HSE12s predicts that Mg2Sb3As [C2] has a bulk modulus K of 34 GPa.